Computed values

Formula & Space group & Case & Theory & Result \\
\hline
GaSiO3 & P-31m & - & HSE06 & computed smallest direct gap 5.416 eV \\
BaFeRhAs2 & I-4m2 & neutral Rh-on-As antisite, 25-atom cell, from the pure elements & MACE-MPA-0 (machine-learned potential) & defect formation energy 1.97 eV \\